Relaxed structures from a DFT study of interstitial Cu at the In core of the 90° Shockley partial in InP (F-43m)

They can include metastable forms and reference structures, such as a clean host or a free molecule. Learned potentials proposed many of the starting structures, and made any amorphous part.

The defect in the dipole's cell (CuIn288P288, charge -1), relaxed in r2SCAN:
577
Lattice="20.4103 -20.5032 0.021 22.9027 20.5032 -0.0398 0 0 16.707" pbc="T T T"
P 21.218 -17.516 0.02
In 23.607 -16.65 0.025
P 16.279 -14.091 0.017
P 23.511 -14.093 0.013
In 18.695 -13.237 0.016
P 11.416 -10.666 0.026
P 18.673 -10.673 0.009
In 21.087 -9.822 0.007
P 21.134 -7.261 0.001
In 8.948 -6.372 0.017
In 23.545 -6.398 -0.001
In 30.698 -6.432 0.012
P 30.765 -3.877 -0.007
P 37.682 -3.914 -0.004
P 8.85 -3.81 0.016
In 3.96 -2.979 0.015
In 1.11 0.432 0.025
In 8.145 0.435 0.023
P 36.876 2.938 0.003
P 22.076 2.993 -0.014
P 15.047 3.172 -0.004
In 39.283 3.848 -0.014
In 17.427 3.939 0.002
In 24.499 3.865 -0.017
P 24.604 6.422 -0.009
P 31.883 6.36 0.034
P 17.461 6.474 0.004
In 34.306 7.247 -0.002
In 12.67 7.271 -0.017
In 19.854 7.304 -0.007
In 27.028 7.265 -0.003
P 12.652 9.805 -0.014
P 19.848 9.85 0
P 27.055 9.829 -0.007
In 15.048 10.644 0.026
In 22.245 10.703 -0.01
In 29.474 10.685 0.007
P 22.184 13.256 -0.013
P 29.438 13.251 -0.013
In 17.386 14.047 -0.007
In 24.587 14.107 -0.017
P 24.456 16.662 -0.029
In 19.627 17.504 -0.024
P 3.534 -0.441 0.088
In 14.497 0.684 0.102
In 31.879 3.773 0.095
P 15.003 13.185 0.072
In 33.161 -3.054 0.237
P 33.91 -0.616 0.848
In 11.903 0.582 1.687
P 35.989 -0.597 1.795
P 12.753 -3.736 1.939
In 12.67 -6.321 2.033
In 15.266 -2.911 2.046
P 30.023 -0.492 1.985
P 15.8 -0.391 2.043
In 25.378 0.442 1.988
In 9.069 7.287 2.045
P 17.621 -17.506 2.107
In 20.025 -16.646 2.109
P 19.912 -14.09 2.102
P 27.087 -14.053 2.076
In 15.025 -13.27 2.107
In 22.315 -13.237 2.101
P 15.036 -10.686 2.098
P 22.285 -10.681 2.092
P 29.454 -10.679 2.08
In 31.863 -9.884 2.089
In 10.213 -9.768 2.118
In 17.461 -9.823 2.099
In 24.684 -9.817 2.093
P 31.847 -7.354 2.084
P 17.515 -7.253 2.097
P 24.719 -7.265 2.085
P 10.226 -7.177 2.105
In 19.943 -6.403 2.091
In 27.121 -6.422 2.081
P 27.221 -3.868 2.068
P 5.222 -3.813 2.113
P 20.094 -3.843 2.091
In 36.514 -3.099 2.102
In 22.521 -2.968 2.075
In 29.618 -3.029 2.076
In 7.64 -2.914 2.142
P 22.931 -0.428 2.055
In 4.784 0.437 2.144
In 18.214 0.442 2.069
In 40.843 0.445 2.065
P 4.399 2.984 2.081
P 18.518 2.991 2.087
P 25.711 2.989 2.059
P 11.425 3.073 2.075
In 35.545 3.708 2.093
In 28.173 3.817 2.064
In 6.756 3.908 2.05
In 20.916 3.86 2.082
In 13.806 3.96 2.06
P 35.508 6.316 2.074
P 21.012 6.417 2.084
P 28.246 6.39 2.078
P 13.846 6.488 2.091
In 30.681 7.237 2.126
In 16.255 7.278 2.093
In 23.415 7.283 2.083
P 16.248 9.818 2.11
P 23.44 9.843 2.082
P 30.704 9.824 2.095
In 18.639 10.677 2.09
In 25.851 10.7 2.082
P 18.582 13.225 2.09
P 25.812 13.262 2.075
In 20.968 14.094 2.076
In 28.226 14.128 2.08
P 20.834 16.646 2.063
In 23.218 17.514 2.057
P 22.843 20.06 2.061
In 34.228 -6.516 2.206
P 7.244 -0.371 2.249
P 33.035 2.874 2.23
P 34.164 -3.988 2.357
In 32.355 0.388 2.612
P 12.371 -0.476 3.933
In 28.826 0.421 4.031
In 37.115 0.418 4.003
P 30.639 -4.064 4.147
In 11.62 -2.945 4.096
P 26.434 -0.442 4.126
P 39.598 -0.437 4.098
P 14.935 2.999 4.135
In 39.281 3.837 4.149
P 10.261 6.502 4.143
P 24.435 16.651 4.149
In 19.639 17.532 4.145
P 21.229 -17.515 4.194
In 23.625 -16.656 4.195
P 16.278 -14.102 4.189
P 23.509 -14.102 4.188
In 18.693 -13.244 4.188
In 25.901 -13.245 4.184
P 11.42 -10.679 4.197
P 18.677 -10.681 4.182
P 25.856 -10.697 4.179
In 28.254 -9.87 4.175
In 13.833 -9.775 4.177
In 21.09 -9.828 4.181
P 21.139 -7.27 4.174
P 28.25 -7.332 4.172
P 13.861 -7.187 4.155
In 30.662 -6.58 4.177
In 16.306 -6.357 4.174
In 23.545 -6.401 4.171
In 9.022 -6.249 4.198
P 37.7 -3.891 4.201
P 16.422 -3.785 4.173
P 23.681 -3.847 4.163
P 9.051 -3.637 4.203
In 3.932 -2.988 4.19
In 18.895 -2.961 4.17
In 26.091 -2.989 4.157
P 3.539 -0.444 4.181
P 19.313 -0.423 4.194
In 1.13 0.435 4.165
In 14.756 0.438 4.199
In 21.758 0.44 4.157
P 29.359 2.945 4.175
P 22.091 2.988 4.163
P 36.854 2.97 4.168
P 7.878 3.116 4.16
In 17.332 3.85 4.166
In 24.514 3.854 4.151
In 10.259 3.972 4.174
P 17.416 6.403 4.179
P 24.62 6.419 4.163
P 31.878 6.352 4.234
In 34.309 7.231 4.167
In 12.66 7.308 4.178
In 19.814 7.262 4.17
In 27.042 7.278 4.162
P 12.645 9.84 4.174
P 19.829 9.815 4.173
P 27.08 9.85 4.164
In 15.055 10.631 4.206
In 22.226 10.684 4.169
In 29.502 10.729 4.175
P 15.024 13.163 4.249
P 22.172 13.24 4.165
P 29.504 13.314 4.162
In 17.389 14.064 4.183
In 24.573 14.096 4.16
In 31.862 3.765 4.314
In 32.933 -3.108 4.436
In 8.356 0.598 4.378
P 32.244 -0.634 5.078
In 10.831 0.593 5.657
P 30.168 -0.638 5.939
P 20.097 -3.843 6.247
In 29.581 -3.127 6.224
P 36.128 -0.482 6.154
P 22.924 -0.434 6.243
In 40.833 0.433 6.177
In 25.34 0.456 6.237
P 11.443 3.031 6.207
P 25.693 3 6.249
In 20.902 3.848 6.247
In 13.828 3.877 6.239
In 28.14 3.851 6.238
P 13.841 6.426 6.244
In 9.066 7.287 6.247
In 23.411 7.269 6.249
P 25.8 13.243 6.246
In 28.213 14.104 6.244
P 20.834 16.655 6.237
In 23.22 17.525 6.237
P 22.865 20.074 6.214
P 17.605 -17.514 6.28
In 20.016 -16.658 6.281
P 19.904 -14.099 6.279
P 27.085 -14.062 6.287
In 15.068 -13.229 6.277
In 22.31 -13.248 6.278
P 15.053 -10.658 6.26
P 22.278 -10.689 6.273
P 29.453 -10.676 6.27
In 31.857 -9.865 6.288
In 10.216 -9.774 6.285
In 17.475 -9.809 6.265
In 24.677 -9.828 6.266
P 24.705 -7.277 6.263
P 31.844 -7.332 6.29
P 10.229 -7.182 6.281
P 17.524 -7.245 6.251
In 27.111 -6.456 6.266
In 19.949 -6.4 6.258
In 12.669 -6.315 6.268
P 27.186 -3.904 6.257
P 5.197 -3.845 6.268
P 12.741 -3.726 6.275
In 22.523 -2.973 6.251
In 36.496 -3.022 6.271
In 7.602 -2.921 6.271
In 15.247 -2.918 6.293
P 6.991 -0.429 6.305
In 4.619 0.429 6.302
In 18.136 0.439 6.3
P 4.38 2.986 6.272
P 18.494 2.983 6.256
In 35.632 3.837 6.285
In 6.748 3.894 6.274
P 21.005 6.407 6.256
P 28.236 6.415 6.258
P 35.554 6.404 6.26
In 16.239 7.259 6.27
In 30.67 7.262 6.301
P 16.244 9.802 6.291
P 23.435 9.829 6.254
P 30.7 9.84 6.269
In 18.636 10.662 6.262
In 25.846 10.682 6.252
P 18.588 13.209 6.262
In 20.968 14.099 6.252
In 34.236 -6.51 6.351
P 34.18 -3.977 6.447
P 15.678 -0.381 6.404
P 33.214 2.937 6.408
In 33.802 0.439 6.802
P 10.557 -0.456 8.012
In 29.114 0.428 8.164
In 37.339 0.392 8.212
P 13.897 -7.239 8.327
In 16.332 -6.395 8.349
P 30.764 -3.877 8.348
P 37.681 -3.916 8.349
P 16.48 -3.839 8.341
P 23.685 -3.837 8.343
In 18.928 -2.985 8.345
In 26.096 -2.96 8.336
In 11.261 -2.924 8.261
P 19.362 -0.451 8.338
P 26.616 -0.434 8.252
P 39.742 -0.447 8.303
In 21.768 0.444 8.325
P 7.938 2.986 8.337
P 22.079 2.992 8.338
P 29.394 2.973 8.302
P 15.016 3.115 8.339
In 39.284 3.848 8.338
In 10.299 3.894 8.305
In 17.393 3.912 8.348
In 24.5 3.864 8.335
P 10.264 6.436 8.321
P 24.604 6.421 8.344
In 12.662 7.261 8.331
In 19.841 7.292 8.346
In 27.028 7.263 8.35
P 12.651 9.797 8.338
P 27.053 9.827 8.346
In 22.239 10.697 8.343
P 29.435 13.246 8.341
P 22.181 13.251 8.34
In 17.385 14.044 8.345
In 24.583 14.104 8.336
P 24.453 16.659 8.324
In 19.627 17.502 8.328
P 21.219 -17.516 8.374
In 23.61 -16.652 8.376
P 16.279 -14.092 8.371
P 23.513 -14.094 8.368
In 18.694 -13.236 8.368
In 25.896 -13.198 8.36
P 11.416 -10.668 8.38
P 18.672 -10.671 8.36
P 25.873 -10.654 8.358
In 13.842 -9.811 8.355
In 21.086 -9.82 8.359
In 28.281 -9.832 8.364
P 21.132 -7.259 8.353
P 28.3 -7.281 8.358
In 8.945 -6.378 8.371
In 23.543 -6.397 8.351
In 30.697 -6.431 8.368
P 8.844 -3.82 8.367
In 3.958 -2.984 8.366
P 3.529 -0.446 8.417
In 1.108 0.431 8.369
In 8.179 0.414 8.377
P 36.876 2.937 8.356
In 31.879 3.772 8.448
P 31.883 6.359 8.387
P 17.448 6.452 8.356
In 34.306 7.246 8.352
P 19.842 9.84 8.353
In 15.045 10.639 8.378
In 29.472 10.681 8.36
P 15.003 13.181 8.425
In 14.568 0.604 8.522
In 33.159 -3.054 8.591
P 33.909 -0.616 9.202
In 12.077 0.571 9.754
P 35.988 -0.598 10.15
P 12.756 -3.74 10.269
P 30.021 -0.491 10.338
In 25.384 0.443 10.34
P 27.091 -14.058 10.435
P 22.283 -10.68 10.445
P 29.46 -10.708 10.446
In 31.86 -9.889 10.439
In 24.682 -9.817 10.446
P 31.845 -7.359 10.437
P 24.716 -7.264 10.439
In 19.941 -6.403 10.445
In 27.119 -6.421 10.437
In 12.671 -6.318 10.38
P 27.219 -3.866 10.423
P 20.093 -3.842 10.446
In 22.52 -2.966 10.429
In 29.616 -3.028 10.43
In 15.277 -2.924 10.406
P 22.938 -0.427 10.407
In 40.842 0.443 10.417
P 4.394 2.982 10.44
P 11.452 3.003 10.379
P 18.519 2.986 10.432
P 25.713 2.99 10.411
In 35.544 3.707 10.447
In 28.174 3.818 10.417
In 6.752 3.905 10.391
In 13.804 3.949 10.404
In 20.914 3.86 10.432
P 35.507 6.315 10.428
P 21.011 6.416 10.435
P 28.246 6.39 10.431
P 13.848 6.478 10.435
In 9.087 7.25 10.422
In 16.254 7.274 10.444
In 23.414 7.282 10.435
P 23.438 9.841 10.434
P 30.704 9.823 10.448
In 18.637 10.674 10.443
In 25.849 10.696 10.435
P 18.58 13.223 10.443
P 25.807 13.258 10.428
In 20.966 14.092 10.43
In 28.221 14.12 10.433
P 20.832 16.644 10.416
In 23.217 17.512 10.41
P 22.843 20.059 10.409
P 17.62 -17.507 10.46
In 20.023 -16.646 10.461
P 19.91 -14.09 10.454
In 15.025 -13.271 10.46
In 22.313 -13.237 10.452
P 15.036 -10.688 10.452
In 10.213 -9.769 10.472
In 17.46 -9.824 10.452
P 17.514 -7.254 10.452
P 10.228 -7.179 10.457
P 5.214 -3.822 10.467
In 36.513 -3.1 10.455
In 7.637 -2.939 10.494
P 15.901 -0.433 10.458
In 4.748 0.433 10.479
In 18.278 0.431 10.45
In 30.681 7.237 10.479
P 16.246 9.814 10.462
In 34.226 -6.519 10.558
P 7.196 -0.399 10.567
P 33.035 2.874 10.584
P 34.164 -3.991 10.709
In 32.354 0.387 10.965
P 12.354 -0.468 12.127
In 11.646 -2.927 12.427
In 28.827 0.422 12.386
In 37.117 0.417 12.356
P 21.224 -17.516 12.547
In 23.617 -16.654 12.548
P 16.277 -14.102 12.543
P 23.505 -14.101 12.541
In 18.692 -13.244 12.541
In 25.896 -13.244 12.534
P 18.675 -10.682 12.536
P 25.855 -10.696 12.532
In 28.255 -9.874 12.527
In 13.832 -9.773 12.53
In 21.087 -9.827 12.534
P 21.136 -7.269 12.528
P 28.25 -7.336 12.525
P 13.86 -7.185 12.506
In 30.661 -6.582 12.53
In 16.308 -6.364 12.535
In 23.542 -6.399 12.524
In 9.025 -6.248 12.549
P 30.638 -4.065 12.501
P 16.427 -3.797 12.538
P 23.68 -3.845 12.517
In 3.929 -2.992 12.544
In 18.896 -2.962 12.527
In 26.089 -2.984 12.51
P 3.529 -0.447 12.532
P 26.434 -0.439 12.482
P 39.601 -0.437 12.453
In 1.121 0.434 12.518
In 14.724 0.424 12.536
In 21.789 0.441 12.523
P 29.359 2.946 12.529
P 14.943 2.992 12.477
P 22.094 2.991 12.514
P 36.854 2.969 12.521
P 7.875 3.13 12.523
In 17.337 3.844 12.511
In 39.281 3.837 12.503
In 10.305 3.851 12.494
In 24.516 3.857 12.504
P 10.286 6.407 12.513
P 17.42 6.4 12.53
P 24.622 6.421 12.515
In 34.309 7.231 12.521
In 12.661 7.298 12.519
In 19.816 7.262 12.522
In 27.043 7.279 12.515
P 12.641 9.83 12.524
P 19.83 9.815 12.526
P 27.081 9.851 12.517
In 22.227 10.683 12.523
In 29.503 10.73 12.528
P 22.171 13.239 12.518
P 29.505 13.314 12.515
In 17.387 14.062 12.536
In 24.572 14.094 12.514
P 24.433 16.649 12.503
In 19.638 17.531 12.499
P 11.419 -10.679 12.552
P 37.699 -3.893 12.554
P 9.063 -3.634 12.551
P 19.358 -0.431 12.575
P 31.879 6.352 12.588
In 15.052 10.626 12.556
P 15.021 13.159 12.601
In 8.154 0.608 12.707
In 31.862 3.765 12.668
In 32.933 -3.109 12.789
P 32.245 -0.634 13.431
In 10.691 0.479 13.749
P 30.169 -0.638 14.294
P 36.13 -0.482 14.507
In 40.834 0.433 14.533
P 17.603 -17.515 14.634
In 20.013 -16.658 14.636
P 19.902 -14.099 14.633
P 27.084 -14.053 14.639
In 15.067 -13.228 14.631
In 22.306 -13.246 14.631
P 15.052 -10.657 14.615
P 22.276 -10.689 14.625
P 29.457 -10.693 14.616
In 31.857 -9.869 14.639
In 10.217 -9.771 14.638
In 17.475 -9.812 14.622
In 24.674 -9.826 14.616
P 24.704 -7.275 14.615
P 31.844 -7.335 14.642
P 10.23 -7.178 14.634
P 17.525 -7.249 14.61
In 27.109 -6.451 14.614
In 19.95 -6.402 14.615
In 12.671 -6.308 14.617
P 27.186 -3.901 14.608
P 5.197 -3.846 14.622
P 20.099 -3.846 14.605
P 12.743 -3.717 14.622
In 29.581 -3.126 14.577
In 22.524 -2.973 14.607
In 36.496 -3.022 14.624
In 7.609 -2.941 14.616
In 15.249 -2.907 14.648
P 22.936 -0.435 14.613
In 18.132 0.444 14.646
In 25.348 0.458 14.598
P 4.376 2.989 14.625
P 11.547 2.97 14.617
P 18.497 2.989 14.609
P 25.694 3.003 14.603
In 20.906 3.849 14.598
In 35.632 3.837 14.638
In 6.738 3.909 14.638
In 13.9 3.936 14.58
In 28.14 3.853 14.592
P 21.008 6.409 14.609
P 28.236 6.417 14.612
P 35.554 6.404 14.614
P 13.858 6.469 14.596
In 9.077 7.267 14.586
In 16.261 7.278 14.62
In 23.414 7.271 14.602
P 16.25 9.818 14.644
P 23.436 9.831 14.607
P 30.701 9.842 14.623
In 18.643 10.67 14.615
In 25.848 10.683 14.605
P 18.591 13.216 14.615
P 25.8 13.244 14.599
In 20.971 14.103 14.605
In 28.213 14.102 14.596
P 20.835 16.658 14.591
In 23.221 17.526 14.592
P 22.868 20.076 14.574
In 34.236 -6.512 14.704
P 6.948 -0.45 14.684
P 15.671 -0.367 14.745
In 4.58 0.43 14.663
In 30.671 7.263 14.655
P 34.18 -3.978 14.8
P 33.214 2.937 14.762
In 33.804 0.44 15.154
Cu 12.057 1.111 15.864
P 10.526 -0.485 16.401
In 29.117 0.429 16.519
In 11.281 -2.95 16.63
P 26.621 -0.435 16.612
In 37.34 0.393 16.565
In 25.89 -13.193 16.713
P 25.872 -10.649 16.707
In 13.841 -9.806 16.71
In 28.279 -9.825 16.7
P 28.3 -7.275 16.704
P 13.894 -7.231 16.682
In 16.332 -6.391 16.704
P 16.478 -3.832 16.697
P 23.688 -3.839 16.698
In 18.927 -2.983 16.699
In 26.097 -2.96 16.69
P 19.346 -0.447 16.693
P 39.743 -0.446 16.658
In 21.757 0.445 16.683
P 7.945 3.001 16.686
P 29.395 2.973 16.657
In 10.306 3.905 16.662
P 10.272 6.444 16.671
